SrNiF6 in R-3m / DFT-PBEsol / formation energy from the elements -2.45 eV per atom
InGa2Al2P5 in Cm / r2SCAN+SOC (remark: doubtful: it includes the strain energy of another functional's geometry) / formation energy from the elements -0.57 eV per atom
Zn5In2Te6Se2 in No. 8 / DFT-r2SCAN / formation energy from the elements -0.58 eV per atom
ScZr2Fe in No. 62 / DFT-HSE06 (remark: doubtful: it includes the strain energy of another functional's geometry) / formation energy from the elements 0.26 eV per atom